Computed values

AgSbGa2S5 (P3m1), freestanding sheet, 2L; rev-vdW-DF2; mean distance to the nearest neighbour 2.407 Å; height between the outermost atoms 28.54 Å; mean spacing of the layers 15.81 Å
KClF6(11-20) (R-3), 3.7 Å thick layer; DFT-r2SCAN; mean distance to the nearest neighbour 1.913 Å; distance between the film's outermost nuclei 2.596 Å; shortest distance between two atoms 1.783 Å
GaBN2(11-20) (P3m1), 8.6 Å thick layer; DFT-HSE06; mean distance to the nearest neighbour 1.600 Å; distance between the film's outermost nuclei 7.501 Å; shortest distance between two atoms 1.435 Å
Pd4Cu5 (I4/mmm), (100) surface, 8.0 Å film; DFT-r2SCAN; mean distance to the nearest neighbour 2.553 Å; distance between the film's outermost nuclei 6.743 Å; shortest distance between two atoms 2.449 Å